{"formula": "interstitial C near the interface of SiO2 on 4H-SiC(1-100)", "case": "2.4 Å into the 4H-SiC from interface 1, bonded to 1 C + 2 Si at charge +2, bonded to 1 C + 3 Si at charge -2", "xc": "HISS", "remark": "one site in one model; the defect moves or rebonds away from this site; its depth differs with its charge; the same calculation in HSE06 missed its lab check", "defect effective U parameter centered on charge state +1 [eV]": 0.76, "defect effective U parameter centered on charge state 0 [eV]": 1.07, "defect effective U parameter centered on charge state -1 [eV]": 0.53}